Simulation summary

orthorhombic Ta3NbC4 (Pmm2)
functional: DFT (r2SCAN)
density of states within about 0.2 eV of the Fermi level: 0.804 states/eV per atom

YP (P63/mmc)
functional: DFT (r2SCAN)
density of states within about 0.2 eV of the Fermi level: 0.024 states/eV per atom

Au3In2 (P-3m1), +1.2% biaxial strain in the (0001) plane
functional: DFT-PBE
density of states within about 0.2 eV of the Fermi level: 0.296 states/eV per atom
energy relative to the unstrained cell: 2.725 meV/atom
mean in-plane stress, positive in tension: 1.672 GPa

orthorhombic PdCoGe2 (Pmn21)
functional: DFT (LDA)
density of states within about 0.2 eV of the Fermi level: 0.386 states/eV per atom

rhombohedral MgZrBi2 (R-3m), -1% uniaxial deformation along [0001]
functional: DFT-PBEsol
density of states within about 0.2 eV of the Fermi level: 0.409 states/eV per atom
mean Fermi velocity: 4.996 10⁵ m/s
energy relative to the unstrained cell: 0.338 meV/atom
uniaxial stress, positive in tension: -0.474 GPa

tetragonal Li2FeCuO4 (I-4m2), -1.5% uniaxial deformation along [001]
functional: PBE+U
density of states within about 0.2 eV of the Fermi level: 0.179 states/eV per atom
spin polarisation near the Fermi level: 56.98 %
largest spin moment on one atom: 3.866 μB

rhombohedral GaBNSb (R3m), at 12 GPa
functional: DFT-PBE
density of states within about 0.2 eV of the Fermi level: 0.138 states/eV per atom

trigonal titanium(IV) sulfide (P-3m1), biaxial ε_∥ = -1.2%, (0001) plane
functional: DFT (LDA)
density of states within about 0.2 eV of the Fermi level: 0.226 states/eV per atom
mean Fermi velocity: 4.260 10⁵ m/s
energy relative to the unstrained cell: 3.176 meV/atom
mean in-plane stress, positive in tension: -2.486 GPa